According to r2SCAN + T-matrix and Boltzmann transport, B_i in zinc-blende SiC (charge +3, no free-carrier scattering, 1e20 defects/cm³) (remark: this method missed its lab check on dopants that give free carriers; the defect's scattering is probably a little low) has a defect contribution to the mean phonon scattering rate at 2 THz of 0.027 ns⁻¹, a defect contribution to the mean phonon scattering rate at 3 THz of 0.16 ns⁻¹, a defect contribution to the mean phonon scattering rate at 4 THz of 0.62 ns⁻¹, a defect contribution to the mean phonon scattering rate at 6 THz of 5.2 ns⁻¹, a defect contribution to the mean phonon scattering rate at 8 THz of 55 ns⁻¹ and a defect contribution to the mean phonon scattering rate at 12 THz of 170 ns⁻¹.